Relaxed structures from a DFT study of the reaction BH3* → BH2* + H* on Ir(211) precovered with 14.6 F per nm²

They can include metastable forms and reference structures, such as a clean host or a free molecule. Learned potentials proposed many of the starting structures, and made any amorphous part.

A slab (F16Ir72), relaxed in rev-vdW-DF2 with the first 36 atoms held:
88
Lattice="10.5678 0 0 -2.1136 10.3543 0 0 0 25" pbc="T T F"
Ir 9.511 0.863 6
Ir 7.397 2.589 6
Ir 5.284 4.314 6
Ir 3.17 6.04 6
Ir 1.057 7.766 6
Ir -1.057 9.492 6
Ir 3.523 0 6.788
Ir 1.409 1.726 6.788
Ir -0.705 3.451 6.788
Ir 7.75 5.177 6.788
Ir 5.636 6.903 6.788
Ir 3.523 8.629 6.788
Ir 5.988 0.863 7.575
Ir 3.875 2.589 7.575
Ir 1.761 4.314 7.575
Ir -0.352 6.04 7.575
Ir 8.102 7.766 7.575
Ir 5.988 9.492 7.575
Ir 0 0 8.363
Ir 8.454 1.726 8.363
Ir 6.341 3.451 8.363
Ir 4.227 5.177 8.363
Ir 2.114 6.903 8.363
Ir 0 8.629 8.363
Ir 2.466 0.863 9.151
Ir 0.352 2.589 9.151
Ir 8.806 4.314 9.151
Ir 6.693 6.04 9.151
Ir 4.579 7.766 9.151
Ir 2.466 9.492 9.151
Ir 7.045 0 9.938
Ir 4.932 1.726 9.938
Ir 2.818 3.451 9.938
Ir 0.705 5.177 9.938
Ir -1.409 6.903 9.938
Ir 7.045 8.629 9.938
Ir 9.495 0.843 10.721
Ir 7.377 2.569 10.729
Ir 5.27 4.3 10.725
Ir 3.148 6.013 10.729
Ir 1.045 7.749 10.725
Ir -1.072 9.467 10.729
Ir 1.407 1.699 11.469
Ir 9.838 3.445 11.469
Ir 7.728 5.165 11.507
Ir 5.624 6.887 11.505
Ir 3.51 8.613 11.505
Ir 1.402 10.33 11.507
Ir 5.994 0.859 12.349
Ir 3.883 2.566 12.282
Ir 1.775 4.331 12.314
Ir -0.376 6.043 12.282
Ir 8.096 7.771 12.349
Ir 5.985 9.488 12.322
Ir 0.029 0.052 13.04
Ir 8.499 1.765 13.04
Ir 6.371 3.489 13.046
Ir 0.031 8.666 13.047
Ir 4.262 5.216 13.051
Ir 2.145 6.945 13.051
Ir 2.459 0.896 13.796
Ir 0.38 2.622 13.754
Ir 8.84 4.314 13.796
Ir 6.71 6.06 13.808
Ir 4.594 7.783 13.802
Ir 2.482 9.512 13.809
Ir 4.809 1.656 14.605
Ir 2.686 3.359 14.578
Ir 0.64 5.029 14.578
Ir 9.115 6.769 14.605
Ir 6.953 8.562 14.617
Ir 4.884 10.251 14.617
F 8.303 1.451 15.111
F 6.103 3.189 15.098
F 3.934 4.898 15.111
F 1.899 6.56 15.111
F -0.209 8.343 15.098
F 8.215 10.151 15.111
F 2.09 0.472 15.64
F 8.499 3.868 15.64
F 6.353 5.634 15.642
F 4.239 7.349 15.635
F 2.136 9.076 15.642
F 5.887 0.757 16.17
F 3.642 2.502 16.199
F -0.391 5.795 16.199
F 8.018 7.646 16.17
F 5.873 9.35 16.239
